DFT results

Compound	Symmetry	Theory	Result
CaRhP₂O₇	Imma	r2SCAN	Bader volume averaged over Ca sites 12.2 Å³; Bader volume averaged over Rh sites 14.9 Å³; Bader volume averaged over P sites 2.8 Å³; Bader volume averaged over O sites 14.5 Å³
Hf₆NiTe₂	P6̄2m	r2SCAN	Bader volume averaged over Hf sites 17.7 Å³; Bader volume averaged over Ni sites 19.6 Å³; Bader volume averaged over Te sites 28.9 Å³
MgMn₆SiO₁₂	I4₁/acd	r2SCAN+U	Bader volume averaged over Mg sites 5.1 Å³; Bader volume averaged over Mn sites 8.1 Å³; Bader volume averaged over Si sites 2.7 Å³; Bader volume averaged over O sites 12.5 Å³
CaLa₂FeO₆	C2/m	r2SCAN+U	Bader volume averaged over Ca sites 10.6 Å³; Bader volume averaged over La sites 18.7 Å³; Bader volume averaged over Fe sites 6.9 Å³; Bader volume averaged over O sites 13.2 Å³
Mg₄PdGa₂	Cmmm	r2SCAN	Bader volume averaged over Mg sites 7.4 Å³; Bader volume averaged over Pd sites 34.7 Å³; Bader volume averaged over Ga sites 33.5 Å³
Y2Ir5GaB2	P4/mbm	r2SCAN	Bader volume averaged over Y sites 12.3 Å³; Bader volume averaged over Ir sites 18.6 Å³; Bader volume averaged over Ga sites 11.9 Å³; Bader volume averaged over B sites 7.0 Å³
Ca6Al3Si8N18	P1	r2SCAN	Bader volume averaged over Ca sites 12.3 Å³; Bader volume averaged over Al sites 3.8 Å³; Bader volume averaged over Si sites 3.3 Å³; Bader volume averaged over N sites 16.9 Å³
MgRh₄Zn₂Sn	P4/mmm	r2SCAN	Bader volume averaged over Mg sites 5.0 Å³; Bader volume averaged over Rh sites 18.4 Å³; Bader volume averaged over Zn sites 11.3 Å³; Bader volume averaged over Sn sites 14.2 Å³
Ag₄GeTe₄	Cmcm	r2SCAN+rVV10	Bader volume averaged over Ag sites 22.7 Å³; Bader volume averaged over Ge sites 21.4 Å³; Bader volume averaged over Te sites 35.6 Å³
Sr₃Au₄	Immm	r2SCAN	Bader volume averaged over Sr sites 20.3 Å³; Bader volume averaged over Au sites 33.9 Å³
InGeF₃	Cm	r2SCAN+rVV10	Bader volume averaged over In sites 32.4 Å³; Bader volume averaged over Ge sites 18.4 Å³; Bader volume averaged over F sites 15.7 Å³
Cu5P	C2/m	r2SCAN	Bader volume averaged over Cu sites 11.0 Å³; Bader volume averaged over P sites 15.0 Å³
SrCu₈P₄	I4/m	r2SCAN	Bader volume averaged over Sr sites 19.8 Å³; Bader volume averaged over Cu sites 11.9 Å³; Bader volume averaged over P sites 19.6 Å³
PbGa₂Br₄	Cmmm	r2SCAN+rVV10	Bader volume averaged over Pb sites 25.3 Å³; Bader volume averaged over Ga sites 23.5 Å³; Bader volume averaged over Br sites 39.0 Å³
Cu(HSeO₃)₂·2H₂O	P2₁/c	r2SCAN+U+rVV10	Bader volume averaged over Cu sites 9.7 Å³; Bader volume averaged over H sites 1.7 Å³; Bader volume averaged over Se sites 13.8 Å³; Bader volume averaged over O sites 15.3 Å³
Ca2Ni3Cu	R-3m	r2SCAN	Bader volume averaged over Ca sites 12.7 Å³; Bader volume averaged over Ni sites 16.9 Å³; Bader volume averaged over Cu sites 16.4 Å³
Sr₃GaAl	Pmmn	r2SCAN	Bader volume averaged over Sr sites 34.4 Å³; Bader volume averaged over Ga sites 47.5 Å³; Bader volume averaged over Al sites 37.7 Å³
LiLa2ScS5	Cmc21	r2SCAN	Bader volume averaged over Li sites 3.3 Å³; Bader volume averaged over La sites 20.6 Å³; Bader volume averaged over Sc sites 10.3 Å³; Bader volume averaged over S sites 27.8 Å³
CsHgBr₃	C2/c	r2SCAN+rVV10	Bader volume averaged over Cs sites 41.1 Å³; Bader volume averaged over Hg sites 22.1 Å³; Bader volume averaged over Br sites 38.7 Å³
Cu₃Si	Fm3̄m	r2SCAN	Bader volume averaged over Cu sites 11.1 Å³; Bader volume averaged over Si sites 13.5 Å³
YMnCoSi₂	I4̄m2	r2SCAN	Bader volume averaged over Y sites 14.4 Å³; Bader volume averaged over Mn sites 12.6 Å³; Bader volume averaged over Co sites 14.3 Å³; Bader volume averaged over Si sites 17.8 Å³
Ni₃Pt	Cmcm	r2SCAN	Bader volume averaged over Ni sites 10.6 Å³; Bader volume averaged over Pt sites 16.2 Å³
K₂CrF₅	Pnma	r2SCAN+U	Bader volume averaged over K sites 18.7 Å³; Bader volume averaged over Cr sites 7.4 Å³; Bader volume averaged over F sites 14.6 Å³
Fe₂Co	P3̄m1	r2SCAN	Bader volume averaged over Fe sites 11.2 Å³; Bader volume averaged over Co sites 11.9 Å³